{"formula": "Ac4O4Se3", "sg": "Amm2, No. 38", "xc": "r2SCAN + spin-orbit coupling", "spin splitting of the valence band [meV]": 22, "conduction-band spin splitting Δ_c [meV]": 2, "spin-splitting coefficient α_CB [eV Å]": 0.17}
{"formula": "RhAg4F7", "sg": "C2/m, No. 12", "xc": "r2SCAN + spin-orbit coupling", "spin splitting of the valence band [meV]": 0.00, "k-linear spin-splitting coefficient of the valence band [eV Å]": 0.00, "conduction-band spin splitting Δ_c [meV]": 0.00, "spin-splitting coefficient α_CB [eV Å]": 0.00}
{"formula": "GaFrSeS", "sg": "P-1, No. 2", "xc": "r2SCAN + spin-orbit coupling", "spin splitting of the valence band [meV]": 0.00, "k-linear spin-splitting coefficient of the valence band [eV Å]": 0.00, "conduction-band spin splitting Δ_c [meV]": 0.00, "spin-splitting coefficient α_CB [eV Å]": 0.00}
{"formula": "Rb5PdO2I", "sg": "P4/mmm", "xc": "r2SCAN + spin-orbit coupling", "spin splitting of the valence band [meV]": 0.00, "k-linear spin-splitting coefficient of the valence band [eV Å]": 0.00, "conduction-band spin splitting Δ_c [meV]": 0.00, "spin-splitting coefficient α_CB [eV Å]": 0.00}
{"formula": "C17H17N3OS", "sg": "P-1, No. 2", "xc": "r2SCAN + spin-orbit coupling", "spin splitting of the valence band [meV]": 0.00, "k-linear spin-splitting coefficient of the valence band [eV Å]": 0.00, "conduction-band spin splitting Δ_c [meV]": 0.00, "spin-splitting coefficient α_CB [eV Å]": 0.00}
{"formula": "RhAsSe", "sg": "Pca21", "xc": "r2SCAN + spin-orbit coupling", "spin splitting of the valence band [meV]": 26, "conduction-band spin splitting Δ_c [meV]": 28}
{"formula": "Cs2SrP2O7", "sg": "C2/c", "xc": "r2SCAN + spin-orbit coupling", "spin splitting of the valence band [meV]": 0.00, "k-linear spin-splitting coefficient of the valence band [eV Å]": 0.00, "conduction-band spin splitting Δ_c [meV]": 0.00, "spin-splitting coefficient α_CB [eV Å]": 0.00}
{"formula": "LaHBrF", "sg": "R-3m", "xc": "r2SCAN + spin-orbit coupling", "spin splitting of the valence band [meV]": 0.00, "k-linear spin-splitting coefficient of the valence band [eV Å]": 0.00, "conduction-band spin splitting Δ_c [meV]": 0.00, "spin-splitting coefficient α_CB [eV Å]": 0.00}